Computed values

Compound  Symmetry  Case  Theory  Remark  Result  measured
SiGeSe2S2  P1  1 + 1 superlattice  rVV10  -  volume per atom 25.9 Å³ per atom  -
Hg2 Mg4 S2 Se1 Te3  Cm, #8  -  r2SCAN  -  volume per atom 29.3 Å³ per atom  -
Ge1 Li4 Si1 Te6  Pmm2, #25  superlattice period 1 + 1  r2SCAN  -  volume per atom 30.0 Å³ per atom  -
LaPrFe2Ge6  Pmn21  2 + 2 superlattice  r2SCAN  -  electronic density of states near the Fermi level (within about 0.4 eV) 0.570 states/eV per atom; spin polarisation of the electronic states near the Fermi level 1.02 %; max. atomic spin moment ms 1.906 μ_B  -
BaSrOTe  P4/nmm  1 + 1 superlattice  GAM  -  hole effective mass (harmonic mean over directions) 0.555 m_e  -
Au1 Sc2 Tl1  P4/mmm, #123  -  r2SCAN+SOC  -  electronic density of states near the Fermi level (within about 0.4 eV) 0.765 states/eV per atom  -
Ge2 Mn2 Mo2 Ta1 V1  P-4m2, #115  superlattice period 1 + 1  r2SCAN  doubtful  electronic density of states near the Fermi level (within about 0.4 eV) 0.515 states/eV per atom; spin polarisation of the electronic states near the Fermi level -81.21 %; max. atomic spin moment ms 2.232 μ_B  -
Ni2 Pd1  P-3m1, #164  -  LDA  -  electronic density of states near the Fermi level (within about 0.4 eV) 1.543 states/eV per atom; spin polarisation of the electronic states near the Fermi level -61.50 %; max. atomic spin moment ms 0.718 μ_B  -
Au1 Ca1 Co1 Ge1 Si1  P-4m2, #115  superlattice period 4 + 4  r2SCAN  -  electronic density of states near the Fermi level (within about 0.4 eV) 0.414 states/eV per atom; spin polarisation of the electronic states near the Fermi level -10.77 %; max. atomic spin moment ms 1.598 μ_B  -
Cd1 Pd2 Pt2 Sc2 Zn1  P-4m2, #115  superlattice period 1 + 1  PBEsol  -  heat of formation -0.85 eV per atom  -
Cd1 Pb2 S2 Se2 Sn1  P2/m, #10  superlattice period 2 + 2  LDA  doubtful: it includes the strain energy of another functional's geometry  heat of formation -0.58 eV per atom  -
Mg3ZnSe2Te2  Pmm2  -  PBEsol  -  me* 0.17 m_e  -
Cl2 Fe1  -  ultrathin sheet, two monolayers stacked with a 180° twist, chlorine above chlorine  LDA  -  workfunction 5.69 eV  -
Al1 Co2 Ta1  Fm-3m, #225  -  PET-OMat-S (machine-learned potential)  -  Voigt–Reuss–Hill shear modulus 94.83 GPa; Young's modulus (Voigt–Reuss–Hill average) 245.2 GPa; elastic stiffness c11 292.4 GPa; elastic stiffness c12 149.5 GPa; elastic stiffness c44 114.6 GPa; Poisson's ratio (Voigt–Reuss–Hill average) 0.293  -
Ga2 La1 Pd2 Sc1  P-3m1, #164  -  PBEsol+DMFT  -  largest local d moment surviving at long times in the paramagnet 0.017 μ_B; largest unscreened (instantaneous) d-shell local moment 0.770 μ_B; quasiparticle mass enhancement factor m*/mb 1.005  -
Co4 Sn1 U1  F-43m, #216  -  PBEsol  -  volume per atom 13.4 Å³ per atom  -
Bi1 O4 Sb1  I4_1/a, #88  -  PBEsol  -  heat of formation -1.30 eV per atom  -
rock-salt SnSe  Fm-3m  -  PBEsol  -  unit-cell parameter a 5.951 Å; density 6.229 g/cm³; ⟨dNN⟩ 2.976 Å; mean Sn–neighbor distance (6 nearest neighbors) 2.976 Å  a = 6.02 Å (cF8); SnSe (Pnma): density 6.18 g/cm³ (theoretical (fully dense) density)
MgAgAs  P4/nmm  -  LDA  -  electronic density of states near the Fermi level (within about 0.4 eV) 0.131 states/eV per atom  -
PbZnSeTe  -  sheet  r2SCAN+D3(BJ)  doubtful  EA 4.23 eV  -
La1 O8 Ta2 Y1  P2/c, #13  superlattice period 2 + 2  rev-vdW-DF2  -  theoretical bandgap energy 3.99 eV  -
TaRuCoAl  F-43m  -  MACE-MPA-0 (machine-learned potential)  -  volume per atom 14.0 Å³ per atom  -
C3 Mo2 Nb2  R3m, #160  superlattice period 4 + 4  r2SCAN  -  electronic density of states near the Fermi level (within about 0.4 eV) 0.395 states/eV per atom  -
Co1 Cu2  Cmcm, #63  -  MACE-MPA-0 (machine-learned potential)  -  bulk modulus 145 GPa  -